First-principles data

When the gas-phase dissociative ionization e⁻ + CoCp(C2Me2) → CoCp + MeC≡CMe⁺ + 2 e⁻ (C2Me2: 2-butyne) is calculated with r2SCAN-D4//ωB97X-D3(BJ) (remark: not checked against measurements; a ground state's spin is unsure), the 0 K thermochemical limit for the reaction is 11.46 eV.
We ran harmonic transition-state theory on rev-vdW-DF2 on the step Rh(CH2CHCH2)(CO)2* + O* → Rh(CH2CHCH2)(CO)* + CO2* on Rh(211) with a preadsorbed O coverage of 7.5 nm⁻² (lateral cell area: 1.07 nm²) (remark: this method missed its lab check on clean surfaces' barriers; the layer rearranges into a higher form than its reference, and a lower one may exist; the barrier may be too low, as DFT didn't follow the whole path; DFT didn't follow the whole path; may be too fast, as any rise to the separated fragments isn't counted) and found that its log10 of the forward rate constant in s⁻¹ at 200 °C, per site at unit coverages is -0.9, its log10 of the forward rate constant in s⁻¹ at 300 °C, per site at unit coverages is 1.5 and its log10 of the forward rate constant in s⁻¹ at 400 °C, per site at unit coverages is 3.3.
When arsenic interstitial at the 30° Shockley partial in silicon (No. 227) (Burgers vector 1/6⟨112⟩, line along ⟨110⟩, glide plane (111), core structure: glide set, with its core atoms paired along the line, one defect per 15.4 Å of line) is calculated with HSE06 on r2SCAN geometries (remark: the same calculation in r2SCAN missed its lab check), the dislocation binding energy of the defect with charge 0, positive if attractive is 2.07 eV and the dislocation binding energy of the defect with charge -1, positive if attractive is 2.17 eV.
When Br-doped γ-InSe (space group R3m), 2% Br on the Se sublattice, 3.4×10²⁰ cm⁻³ (bulk layered solid, neutral supercell doping, In-bonded site (3 neighbors) in the +z half of its layer, frozen undoped r2SCAN+rVV10 lattice, site point group 3m, scalar-relativistic (no SOC)) is calculated with LAK on r2SCAN+rVV10 geometries (remark: the same calculation in HSE06 missed its lab check; another form is close in energy, and other methods may prefer it), the calculated electron-induced band gap change in the pristine host (jellium model, equal carrier density) is 0.000 eV.
We ran rev-vdW-DF2 on the reaction AlClF* → AlF* + Cl* on Al-terminated D023-ZrAl3(110) (remark: this method puts whole depositions too far uphill) and found that its energy of reaction with all species adsorbed separately is 0.23 eV.
We ran r2SCAN+rVV10 on the etch step *Zn + *OH + HF(g) + NH3(g) → *Zn-F + H2O(g) + NH3(g) (HF turning OH into H2O, with NH3 as the proton's relay) on wurtzite ZnO(0001) carrying 5.6 bridging OH groups per nm² (1.08 nm² slab model) (remark: the polar slab has an unscreened field; the saddle covers only a later part of the step) and found that its zero-point correction to the activation barrier (from the start of the path) is -0.08 eV and its vibrational zero-point correction to the saddle-point energy relative to the infinitely separated reactants is 0.13 eV.
We ran r2SCAN on HSE06 geometries on Al-site Si adjacent to Al-site Hf in wurtzite aluminum nitride (charge +1, spin 1/2, about C1 symmetry, nucleus: Al with 4 N at 1.88 to 1.91 Å, 5.33 Å from the atom with the most spin) (remark: sensitive to the k-mesh; rough, as it's sensitive to the k-mesh; the isotropic part lacks core polarization) and found that its isotropic hyperfine parameter a for ²⁷Al is 19.4 MHz and its ²⁷Al anisotropic hyperfine constant b (A∥ = a + 2b) is 0.80 MHz.
We ran PBEsol on the band of the C-O stretch of O bonded to C and Ru (the higher in wavenumber of 2 such; one mode per cell) at the reacting site after the step W(CO)6 → W(CO)5* + CO* on pristine Ru(0001) slab (A_cell = 1.0 nm²) (remark: not checked against measurements; the product may have lower forms) and found that its infrared intensity I⊥ (per cell, field perpendicular to the surface plane) is 1.4 km/mol.
When an O atom (bonded to 4 In; 2.48 Å from the defect) at an O vacancy (charge +2; the missing O was bonded to 4 In; nearest metals In at 2.1 Å, In at 2.1 Å, In at 2.6 Å, In at 3.0 Å and In at 3.5 Å) in amorphous form of In2O3 is calculated with HSE06 on r2SCAN geometries (remark: such values missed their lab check; a learned potential made the glass), the NQCC C_Q for ¹⁷O is 4.06 MHz.
When a surface Ge atom (bonded to 3 Ge, and to Zr of the adsorbate; 0.4 Å below the adsorbate-free surface's top heavy atom) beside the adsorbed product of the step ZrCp(NMe2)3 → Zr(C5H5)(NMe2)2* + NMe2* on bare Ge(100), with buckled dimers (p(2×2)) (coverage 0.78 per nm²) is calculated with r2SCAN ΔSCF on r2SCAN+rVV10 geometries (remark: its lab check passed, but had no case like this; a 3p hole stands in for the 3d one; the product may have lower forms), the Ge 3d5/2 BE (vs. E_vac of the adsorbate-free surface, one-point calibration to experiment) is 33.52 eV, the Ge 3d5/2 relative binding energy (substrate line set to zero) is -0.28 eV, the initial-state contribution to the Ge 3d5/2 core-level shift relative to the substrate peak is -0.28 eV and the final-state (screening) contribution to the Ge 3d5/2 binding energy shift from the substrate line is 0.00 eV.
We ran PBEsol with a finer k-mesh on r2SCAN+rVV10 geometries on a zero-bias junction of FE Hf0.5Zr0.5O2(001) (Pca2_1) with Ti-terminated TiN(111) on both sides (8 cation planes thick, ordered alloy, rock-salt TiN strained to fit the film, abrupt single-domain model, polarization counted from cubic fluorite, with 1/2 O removed and 1/2 F added for each outermost cation at its top interface, polarized away from the top interface) (remark: not checked against measurements; the film became distorted at an interface; the reference film became distorted at an interface; includes any change in the interface's reconstruction) and found that its energy change from the stoichiometric interface (relative to O2 and F2 at 0 K, uncorrected) is 0.92 eV per O replaced.
When La-site Co in hexagonal lanthanum oxide (No. 164) is calculated with DD-RSH-CAM (remark: less sure for a partly filled d or f shell; r2SCAN misplaces the host's 4f levels; the host's gap may be too wide; this method missed its lab check), the ε(+3/0) − Ev is 1.74 eV, the Ec − ε(+3/0) is 4.49 eV, the ε(0/-1) − Ev is 2.70 eV, the Ec − ε(0/-1) is 3.53 eV, the ε(-1/-4) − Ev is 5.69 eV and the Ec − ε(-1/-4) is 0.54 eV.
When the etch reaction CdF2(s) + 2 C2H6(g) → Cd(C2H5)2(g) + 2 HF(g) of bulk CdF2 (Fm-3m) is calculated with HSE06-D3(BJ)//r2SCAN+rVV10 (remark: only r2SCAN+rVV10 has a lab check's verdict), the overall reaction energy per atom removed is 4.42 eV.
We ran r2SCAN on Hf-site Ta adjacent to Hf-site Sn in monoclinic hafnium oxide (No. 14) (M_tot = 1 μ_B at q = 0, M_tot = 0 μ_B at q = -1) (remark: one charge is never the lowest (negative U); such values missed their lab check) and found that its relaxation energy in charge state 0, from the equilibrium geometry of charge state -1 is 1.06 eV, its SHR in charge state 0, from the geometry of charge state -1 is 33, its effective vibrational energy ħΩ of the charge 0 state along the 0/-1 configuration coordinate is 26 meV, its relaxation energy in charge state -1, from the equilibrium geometry of charge state 0 is 1.03 eV, its SHR in charge state -1, from the geometry of charge state 0 is 22 and its effective vibrational energy ħΩ of the charge -1 state along the 0/-1 configuration coordinate is 39 meV.
We ran r2SCAN+rVV10 on the band of the bend of OH bonded to Si (mixed with the Si-O stretch of OH bonded to Si; bend of OH bonded to Hf and Si; the higher in wavenumber of 2 such; one mode per cell) at the reacting site after the step Hf-O-H* + AlMe3 → Hf-O-AlMe2* + CH4 (earlier: HfCl4 binds at O-H and loses Cl as HCl, then H2O replaces the grafted group's Cl with OH, releasing HCl (three times)) on α-cristobalite SiO2(101) with 4.9 single silanols per nm² (1.6 nm² cell) (remark: the product may have lower forms) and found that its portion of the band attributable to the stated motion is 40 %.
When an In atom (neighbours O at 2.07, 2.12 and 2.20 Å; H at 1.91 Å; nearest metal Zn at 2.66 Å; 1.9 Å from the defect) with the most spin in its sphere at an O vacancy holding one H (charge 0; as H on metal; the missing O was bonded to 2 In and 1 Zn; nearest metals Zn at 1.9 Å, In at 1.9 Å, In at 2.9 Å, In at 2.9 Å and Ga at 3.2 Å) in non-crystalline In–Ga–Zn oxide with [In]:[Ga]:[Zn] = 4:2:3 is calculated with r2SCAN (remark: not checked against measurements; a learned potential made the glass; this method's Ga and In couplings were 30 to 70% too small in two measured radicals; the isotropic part lacks core polarization; this form is never the stable one in HSE06), the ¹¹⁵In Fermi contact hyperfine coupling is 2735 MHz, the ¹¹⁵In hyperfine interaction along the principal axis of weakest coupling is 2638 MHz, the A_mid(¹¹⁵In) (hyperfine principal value of intermediate magnitude) is 2647 MHz and the ¹¹⁵In hyperfine interaction along the principal axis of strongest coupling is 2919 MHz.
When an ordered monolayer of the carboxylic acid C7H6O2 (R-COOH → RCOO* + ½ H2, R = phenyl) on unfunctionalized TiC(100) is calculated with rev-vdW-DF2 (remark: not checked against measurements; a small difference, which magnifies errors), the ΔE per added molecule (3.06 → 3.57 molecules/nm², ΔE < 0 favorable) is -1.6 eV and the ΔE per added molecule (3.57 → 4.29 molecules/nm², ΔE < 0 favorable) is -1.7 eV.
When diffusion of the pair of substitutional Si and a vacancy on Al sites along the coincidence interface of Al3Sc(111) with O-terminated α-quartz SiO2(0001) (matched at 3:4 surface cells, rotated by 30°, SiO2 strained by 1.7% and 1.7%) is calculated with PBEsol (remark: the same calculation in r2SCAN missed its lab check; an idealized interface; a lower structure may exist), the migration barrier along [10-1] is 2.19 eV, the migration barrier along [-12-1] is 2.19 eV, the excess migration barrier over bulk for the easiest direction is 1.13 eV and the migration barrier in the easiest direction minus the bulk's, plus the segregation energy is -0.68 eV.
When the C vacancy at the perfect screw dislocation in SiC (F-43m) (Burgers vector 1/2⟨110⟩, line along ⟨110⟩, core structure: glide set, reconstructed with a double period, one defect per 12.3 Å of line) is calculated with HSE06 on r2SCAN geometries (remark: not checked against measurements), the ε(+1/0) − E_VBM in the bulk is 1.82 eV.
We ran r2SCAN on polar orthorhombic (Pca21) HfO2 with La on 6.25% of the cation sites and compensating vacancies on 1.56% of the O sites ((111) film at -1% biaxial strain, one quasi-random Hf30La2O63 cell, uniform polarization reversal with oxygen crossing the cation planes, through Pbcm) (remark: the same calculation in r2SCAN+rVV10 missed its lab check; real films switch at far lower fields) and found that its intrinsic switching field from the maximum slope of the energy path, forward is 18.0 MV/cm and its intrinsic Ec from the steepest slope of the path (backward) is 17.7 MV/cm.
When a B antisite on the N site adjacent to a B antisite on the N site in h-boron nitride (at the measured lattice, charge -1, spin 1/2, about Cs symmetry, nucleus: B with 2 N at 1.47 to 1.51 Å and 1 B at 1.69 Å, 1.69 Å from the atom with the most spin, mean of 2 alike) is calculated with HSE06, the boron-11 quadrupole coupling constant (QCC) is 3.27 MHz, the ηQ is 0.26, the Voronoi atomic spin population ρ is 0.125 electrons, the Ns↑ − Ns↓ in the atom's PAW sphere is 0.007 electrons and the integrated p spin density inside the atomic PAW sphere is 0.053 electrons.
When an O vacancy with added Cl near the interface of HfO2/SiO2 on Si(001) (0.1 Å into the amorphous SiO2 from interface 1, the upper (001) face of Si against SiO2) is calculated with HISS (remark: one site in one model; the passivant doesn't stay bonded at the defect; its depth differs with its charge; not checked against measurements), the binding energy Eb referenced to an isolated Cl atom, positive for a bound state, with the defect charge unchanged at -1 is 6.66 eV, the dissociation energy to release a free Cl atom with the Fermi level at the VBM of Si (positive if bound) is 3.17 eV, the binding energy Eb with respect to a free Cl atom (EF at Si mid-gap, Eb > 0 if bound) is 3.88 eV and the energy gained on binding a free chlorine atom when the Fermi level lies at the conduction band minimum of silicon is 4.58 eV.
We ran RPBE on rescaled rev-vdW-DF2 geometries on the inward B diffusion step at the CoSi2(110) surface terminated by Co and Si (B areal density 1.2 nm⁻², from the energetically preferred site in the top 2.15 Å to that 2.15–4.3 Å below the surface) (remark: not checked against measurements; a host atom moved far off its site; a lower route may have been missed; the saddle leads to a state with a displaced host atom) and found that its energy barrier for the entire pathway, neglecting zero-point vibrational energy is 1.53 eV.
When SiH3 on tetragonal MoSi2(112), Si-terminated, precovered with (CH3)3CN (2.4 nm⁻²) (lateral cell area: 1.65 nm²) is calculated with rev-vdW-DF2 (remark: this method missed its lab check on clean surfaces; the clean surface's cell may differ in width), the ΔE_ads relative to the clean surface (positive = weaker adsorption) is 0.33 eV.